First-principles data

amorphous InGaZnO4, O atom (neighbours Zn at 1.86 Å (which has 3 O), In at 2.04 Å (5 O), In at 2.10 Å (5 O); 3.3 Å from the defect) at an O vacancy (charge +2; the missing O was bonded to 2 In and 1 Ga; nearest metals In at 2.3 Å, Ga at 2.9 Å, In at 3.0 Å, Ga at 3.7 Å and Ga at 3.8 Å) / r²SCAN with a full core hole (remark: such values missed their lab check; a learned potential made the glass) / O K-edge XAS onset shift vs. the same atom in the defect-free structure 0.10 eV / O K-edge absorption centroid shift relative to the same atom without the defect -0.05 eV
amorphous In-Ga-Zn oxide (In:Ga:Zn = 2:1:1), O atom (of a hydroxyl; neighbours Zn at 2.02 Å (which has 4 O), Zn at 2.09 Å (5 O), In at 2.17 Å (6 O); H at 0.996 Å; 1.0 Å from the defect) at interstitial H (charge +1; as a hydroxyl; nearest metals Zn at 2.4 Å, In at 2.6 Å, Zn at 2.6 Å, Ga at 2.7 Å and In at 2.8 Å) / r²SCAN with a full core hole (remark: such values missed their lab check; a learned potential made the glass; includes a lasting rearrangement of the glass) / O K-edge XAS onset shift vs. the same atom in the defect-free structure 1.76 eV / O K-edge absorption centroid shift relative to the same atom without the defect 1.15 eV
amorphous In-Zn oxide (In:Zn = 1:3), O atom (neighbours Zn at 1.97 Å (which has 4 O), Zn at 2.00 Å (4 O), Zn at 2.05 Å (4 O), Zn at 2.16 Å (4 O); 1.97 Å from the defect) at an O vacancy (charge +2; the missing O was bonded to 2 In and 2 Zn; nearest metals Zn at 1.8 Å, Zn at 2.4 Å, In at 2.6 Å, Zn at 2.6 Å and In at 2.7 Å) / r²SCAN with a full core hole (remark: such values missed their lab check; a learned potential made the glass) / O K-edge XAS onset shift vs. the same atom in the defect-free structure -0.36 eV / O K-edge absorption centroid shift relative to the same atom without the defect -0.24 eV
non-crystalline In–Ga–Zn oxide with [In]:[Ga]:[Zn] = 5:1:3, O atom (neighbours Ga at 1.86 Å (which has 4 O), In at 2.10 Å (5 O), In at 2.27 Å (6 O); 2.73 Å from the defect) at an O vacancy (charge +2; the missing O was bonded to 1 In, 1 Ga and 2 Zn; nearest metals Zn at 2.0 Å, Zn at 2.3 Å, In at 2.6 Å, Ga at 2.9 Å and Ga at 3.2 Å) / r²SCAN with half a core hole (remark: such values missed their lab check; a learned potential made the glass; includes a lasting rearrangement of the glass) / O K-edge XAS onset shift vs. the same atom in the defect-free structure -0.74 eV / O K-edge absorption centroid shift relative to the same atom without the defect -0.27 eV
amorphous In-Ga oxide (In:Ga = 3:1), O atom (of a hydroxyl; neighbours Ga at 2.12 Å (which has 5 O), In at 2.23 Å (5 O), In at 2.25 Å (5 O); H at 0.989 Å; 0.99 Å from the defect) at interstitial H (charge +1; as a hydroxyl; nearest metals In at 2.4 Å, Ga at 2.6 Å, In at 2.7 Å, In at 2.9 Å and Ga at 3.2 Å) / LAK with a full core hole on r²SCAN geometries (remark: such values missed their lab check; a learned potential made the glass) / O K-edge XAS onset shift vs. the same atom in the defect-free structure 2.12 eV / O K-edge absorption centroid shift relative to the same atom without the defect 0.82 eV
amorphous In-Ga-Zn oxide (In:Ga:Zn = 4:1:1), O atom (neighbours In at 2.06 Å (which has 5 O), In at 2.10 Å (5 O), In at 2.13 Å (5 O); 2.61 Å from the defect) at an O vacancy (charge 0; the missing O was bonded to 2 In and 2 Ga; nearest metals Ga at 1.5 Å, Ga at 1.7 Å, In at 2.3 Å, In at 2.4 Å and Ga at 3.4 Å) / r²SCAN with a full core hole (remark: such values missed their lab check; a learned potential made the glass; the structure isn't a minimum in HSE06) / O K-edge XAS onset shift vs. the same atom in the defect-free structure -0.23 eV / O K-edge absorption centroid shift relative to the same atom without the defect -0.08 eV
amorphous Ga2O3, O atom (of a hydroxyl; neighbours Ga at 1.95 Å (which has 5 O), Ga at 1.96 Å (5 O); H at 0.975 Å; 0.98 Å from the defect) at interstitial H (charge +1; as a hydroxyl; nearest metals Ga at 2.3 Å, Ga at 2.4 Å, Ga at 2.5 Å, Ga at 2.7 Å and Ga at 3.1 Å) / r²SCAN with half a core hole (remark: such values missed their lab check; a learned potential made the glass) / O K-edge XAS onset shift vs. the same atom in the defect-free structure 1.65 eV / O K-edge absorption centroid shift relative to the same atom without the defect 1.67 eV
amorphous In-Ga-Zn oxide (In:Ga:Zn = 3:1:1), O atom (of a hydroxyl; neighbours In at 2.12 Å (which has 5 O), In at 2.31 Å (6 O); H at 0.979 Å; 0.98 Å from the defect) at interstitial H (charge +1; as a hydroxyl; nearest metals In at 2.5 Å, Ga at 2.6 Å, In at 2.7 Å, In at 2.7 Å and In at 2.8 Å) / LAK with a full core hole on r²SCAN geometries (remark: such values missed their lab check; a learned potential made the glass) / O K-edge XAS onset shift vs. the same atom in the defect-free structure 2.27 eV / O K-edge absorption centroid shift relative to the same atom without the defect 1.13 eV
amorphous In-Ga-Zn oxide (In:Ga:Zn = 10:1:1), O atom (neighbours Ga at 1.90 Å (which has 4 O), In at 2.09 Å (5 O), In at 2.29 Å (6 O), In at 2.29 Å (4 O); 2.69 Å from the defect) at an O vacancy (charge 0; the missing O was bonded to 3 In; nearest metals In at 2.0 Å, In at 2.1 Å, In at 2.3 Å, In at 2.9 Å and Zn at 3.2 Å) / r²SCAN with a full core hole (remark: such values missed their lab check; a learned potential made the glass; it may ionize in a larger cell) / O K-edge XAS onset shift vs. the same atom in the defect-free structure -0.76 eV / O K-edge absorption centroid shift relative to the same atom without the defect -0.24 eV
non-crystalline In–Ga–Zn oxide with [In]:[Ga]:[Zn] = 2:1:2, hydroxyl's O at interstitial H (charge +1) / r²SCAN with half a core hole (remark: such values missed their lab check; a learned potential made the glass; some sites aren't minima in HSE06; some sites include a lasting rearrangement of the glass) / avg. O K-edge XAS ΔE_onset (14 sites, ref. same atom without defect) 1.87 eV / shift in the O K-edge onset energy relative to the same atom in the defect-free structure, lowest value among 14 sites 1.30 eV / O K-edge XANES onset shift vs. the same atom without the defect (max of 14 sites) 2.62 eV / SD (1σ) of the shift in O K-edge XANES onset energy over 14 sites 0.46 eV / avg. O K-edge XAS ΔE_onset (3 sites bonded to 2 In + 1 Zn, ref. same atom without defect) 1.94 eV / avg. O K-edge XAS ΔE_onset (3 sites bonded to 1 In + 1 Zn, ref. same atom without defect) 1.53 eV
non-crystalline In–Ga–Zn oxide with [In]:[Ga]:[Zn] = 1:3:6, O atom (neighbours Ga at 1.90 Å (which has 4 O), Zn at 1.96 Å (3 O), Zn at 2.03 Å (5 O), Zn at 2.07 Å (3 O); 2.93 Å from the defect) at an O vacancy (charge 0; the missing O was bonded to 1 Ga and 3 Zn; nearest metals Ga at 1.6 Å, Zn at 1.6 Å, Zn at 1.9 Å, Zn at 2.5 Å and Zn at 3.3 Å) / LAK with a full core hole on r²SCAN geometries (remark: such values missed their lab check; a learned potential made the glass) / O K-edge XAS onset shift vs. the same atom in the defect-free structure -0.34 eV / O K-edge absorption centroid shift relative to the same atom without the defect 0.06 eV
non-crystalline In–Ga–Zn oxide with [In]:[Ga]:[Zn] = 1:3:2, O atom (of a hydroxyl; neighbours Ga at 1.97 Å (which has 4 O), Zn at 2.00 Å (4 O), Zn at 2.08 Å (4 O); H at 1.013 Å; 1.01 Å from the defect) at interstitial H (charge +1; as a hydroxyl; nearest metals Ga at 2.5 Å, Zn at 2.6 Å, Zn at 2.6 Å, Zn at 2.7 Å and Zn at 2.7 Å) / LAK with a full core hole on r²SCAN geometries (remark: such values missed their lab check; a learned potential made the glass) / O K-edge XAS onset shift vs. the same atom in the defect-free structure 2.17 eV / O K-edge absorption centroid shift relative to the same atom without the defect 1.14 eV
amorphous In-Ga-Zn oxide (In:Ga:Zn = 1:1:4), O atom (of a hydroxyl; neighbours Zn at 2.04 Å (which has 5 O), Zn at 2.05 Å (4 O), In at 2.14 Å (5 O); H at 0.991 Å; 0.99 Å from the defect) at interstitial H (charge +1; as a hydroxyl; nearest metals In at 2.5 Å, Zn at 2.5 Å, Zn at 2.5 Å, Zn at 2.7 Å and In at 2.8 Å) / r²SCAN with a full core hole (remark: such values missed their lab check; a learned potential made the glass; includes a lasting rearrangement of the glass) / O K-edge XAS onset shift vs. the same atom in the defect-free structure 1.89 eV / O K-edge absorption centroid shift relative to the same atom without the defect 0.98 eV
amorphous In-Ga-Zn oxide (In:Ga:Zn = 1:2:1), O atom (neighbours Ga at 1.88 Å (which has 4 O), Zn at 2.03 Å (4 O), Zn at 2.05 Å (4 O); 3.58 Å from the defect) at an O vacancy (charge +2; the missing O was bonded to 1 In and 2 Ga; nearest metals In at 1.8 Å, Ga at 2.1 Å, Ga at 2.9 Å, Zn at 3.2 Å and Ga at 3.3 Å) / r²SCAN with a full core hole (remark: such values missed their lab check; a learned potential made the glass) / O K-edge XAS onset shift vs. the same atom in the defect-free structure 0.05 eV / O K-edge absorption centroid shift relative to the same atom without the defect -0.61 eV
amorphous indium-zinc oxide (1:1 In:Zn), O atom (of a hydroxyl; neighbours In at 2.19 Å (which has 5 O), In at 2.48 Å (6 O), In at 2.56 Å (6 O); H at 0.969 Å; 0.97 Å from the defect) at interstitial H (charge +1; as a hydroxyl; nearest metals Zn at 2.3 Å, Zn at 2.5 Å, In at 2.6 Å, Zn at 2.9 Å and In at 2.9 Å) / r²SCAN with a full core hole (remark: such values missed their lab check; a learned potential made the glass) / O K-edge XAS onset shift vs. the same atom in the defect-free structure 1.92 eV / O K-edge absorption centroid shift relative to the same atom without the defect 1.19 eV
amorphous In-Ga-Zn oxide (In:Ga:Zn = 5:1:6), O atom (neighbours Ga at 1.86 Å (which has 4 O), Zn at 1.96 Å (4 O), In at 2.15 Å (5 O), Zn at 2.29 Å (4 O); 2.83 Å from the defect) at an O vacancy (charge +2; the missing O was bonded to 1 In, 1 Ga and 2 Zn; nearest metals In at 2.2 Å, Zn at 2.6 Å, Zn at 2.8 Å, Ga at 2.9 Å and Zn at 3.0 Å) / r²SCAN with a full core hole (remark: such values missed their lab check; a learned potential made the glass; the structure isn't a minimum in HSE06) / O K-edge XAS onset shift vs. the same atom in the defect-free structure -0.75 eV / O K-edge absorption centroid shift relative to the same atom without the defect 0.04 eV